DFT results

Formula, System, Functional, Remark, Result
clean Mo(110) surface, "one impact of a neutral 25 eV Ar atom, incident along the normal, on a line that passes 1.56 Å from Mo at the top and 1.68 Å from Mo at the top, slab at 0 K, at the moment of the greatest force on the projectile", PBEsol on r2SCAN geometries, "not checked against measurements; one trajectory, not a mean", potential energy change ΔE_pot from the resting slab and far-off projectile 12.93 eV
bare W(110), "reaction nPrCOOH → C4H7O2* + H* (by C-H scission; nPrCOOH = butanoic acid), 1.13 nm² cell, gas at 10 Pa", transition-state theory on optB88-vdW//r2SCAN+rVV10, r2SCAN+rVV10 missed its lab check on sticking probabilities; assumes that the H is carried off; the adsorbed molecule has a nearly broken bond, "log10 of the site-normalized net reaction rate in s⁻¹ at 150 °C, with competing channels neglected 4.4; log10 of the site-normalized net reaction rate in s⁻¹ at 250 °C, with competing channels neglected 4.4; log10 of the site-normalized net reaction rate in s⁻¹ at 350 °C, with competing channels neglected 4.4; log10 of the site-normalized net reaction rate in s⁻¹ at 450 °C, with competing channels neglected 4.3"
CF adsorbed on Ru(0001) precovered with 1 ML H in fcc hollows, molecularly adsorbed at 0.99 per nm², rev-vdW-DF2, "at best metastable, as a reacted form is lower in r2SCAN+rVV10; a bond of the surface opens", closest bonding distance of adsorbate C to surface Ru 2.01 Å
amorphous oxide of In and Zn in the atomic ratio 1:1, "Zn atom (bonded to 5 O; to 4 O without the defect; 3.91 Å from the defect) at an O vacancy (charge 0; the missing O was bonded to 2 In and 1 Zn; nearest metals In at 1.7 Å, Zn at 1.7 Å, In at 1.8 Å, Zn at 3.4 Å and Zn at 3.5 Å)", LAK on r2SCAN geometries, such values missed their lab check; a learned potential made the glass, ⁶⁷Zn quadrupole coupling constant (C_Q) -33.8 MHz